Computed values

SiCl3CH3(a) → CH3(a) + SiCl3(a) on the Si-terminated (111) surface of TiSi2 with the C54 structure was studied in rev-vdW-DF2 (remark: this method missed its lab check), where its transition-state energy relative to the adsorbed reactant equals 2.21 eV and its E_TS − E(gas-phase reactant) equals 1.82 eV.
Within optB88-vdW//rev-vdW-DF2, the reaction cyclo[CH(O)CHCHCHCH]* → cyclo[CCHCH(O)CHCH]* + H* on Ru(10-11) (remark: the same calculation in rev-vdW-DF2 missed its lab check) is found to have a transition-state energy relative to the adsorbed reactant of 0.72 eV.
Within r²SCAN+rVV10//rev-vdW-DF2, the splitting of CCCC* into 2 C2* on the PtSi(011) slab terminated by Si atoms (axes ordered b < a < c) (remark: the same calculation in rev-vdW-DF2 missed its lab check) is found to have a transition-state energy relative to the adsorbed reactant of 3.33 eV.
Within rev-vdW-DF2, the ScSi(010) surface reaction cyclo[CH(SiCl3)CHCHCHCH](ad) → cyclo[CH(SiCl2)CHCHCHCH](ad) + Cl(ad) (Sc/Si-terminated, axis convention c < a < b) (remark: this method missed its lab check) is found to have a transition-state energy relative to the adsorbed reactant of 0.22 eV and an E_TS − E(gas-phase reactant) of -1.66 eV.
Within r²SCAN+rVV10//rev-vdW-DF2, the reaction SiHCl* → SiH* + Cl* on Ir(111) (remark: the same calculation in rev-vdW-DF2 missed its lab check) is found to have a transition-state energy relative to the adsorbed reactant of 0.17 eV.
the reaction Ti(C6H6)* → Ti(cyclo[CCHCHCHCHCH])* + H* on Si-terminated TiSi(210) (axes b < c < a) was studied in optB88-vdW//rev-vdW-DF2 (remark: the same calculation in rev-vdW-DF2 missed its lab check; the barrier may be too low, as DFT didn't follow the whole path), where its transition-state energy relative to the adsorbed reactant equals 1.11 eV.
the reaction Sc(acac)* → Sc* + acac* on Al/Sc-terminated Al3Sc(111) (acac: acetylacetonate) was studied in optB88-vdW//rev-vdW-DF2 (remark: the same calculation in rev-vdW-DF2 missed its lab check; an earlier saddle may be higher), where its transition-state energy relative to the adsorbed reactant equals 1.81 eV.
decomposition of surface-bound cyclo[CH(SiH3)CHCHCHCH] to surface cyclopentadienyl and surface SiH3 on NiSi(111) terminated by both Ni and Si was studied in optB88-vdW//rev-vdW-DF2 (remark: the same calculation in rev-vdW-DF2 missed its lab check; a much lower path may exist; the saddle is mainly another motion than the bond's breaking), where its transition-state energy relative to the adsorbed reactant equals 1.63 eV and its E_TS − E(gas-phase reactant) equals -0.11 eV.
dissociation of adsorbed SiClF2 into adsorbed SiClF and an adsorbed F atom on Ni-terminated δ-Ni2Si(100) (axes b < a < c) was studied in RPBE//rev-vdW-DF2, where its transition-state energy relative to the adsorbed reactant equals 1.17 eV.
the reaction CH3CH2CH2* → CH3CHCH2* + H* on Si-terminated NiSi2(111) was studied in r²SCAN+rVV10//rev-vdW-DF2 (remark: the same calculation in rev-vdW-DF2 missed its lab check), where its transition-state energy relative to the adsorbed reactant equals 1.64 eV.
the elementary step CH3N(CH2)CH2C(CH2)O* + * → CH2N(CH2)CH2C(CH2)O* + H* on Cu(111) was studied in RPBE//rev-vdW-DF2, where its transition-state energy relative to the adsorbed reactant equals 0.80 eV.
Within RPBE//rev-vdW-DF2, the reaction Co(CO)(NO)* → Co(NO)* + CO* on Co/Si-terminated CoSi(100) is found to have a transition-state energy relative to the adsorbed reactant of 0.30 eV.